PBEsol on rescaled r²SCAN geometries gives phosphorus trapped by the titanium vacancy in TiAlN2 (I41/amd, no. 141) (3-fold N-coordinated P, single Al-on-Ti antisite, vacancy formation counted, reference PH3 minus H2 for P, pure Ti for the removed atom) (remark: not checked against measurements) a solution energy without ZPE correction of 5.74 eV and a solution energy E_sol with r²SCAN ZPE of 5.58 eV.
optB86b-vdW on r²SCAN geometries gives Rh in an interstitial position in MoSi2 (molybdenum disilicide) (I4/mmm, no. 139) (remark: not checked against measurements; may not be converged with the cell's size) a solution energy of Rh relative to bulk Rh of 3.52 eV.
optB86b-vdW on r²SCAN geometries gives Nb on Zr's site in ZrB2 (P6/mmm) (rich limits set by the pure elements or spontaneous vacancies, ignoring other compounds) (remark: not checked against measurements; may not be converged with the cell's size) a solution energy of Nb under Zr-rich conditions, relative to bulk Nb of 0.89 eV and a solution energy of Nb under B-rich conditions, relative to bulk Nb of -2.27 eV.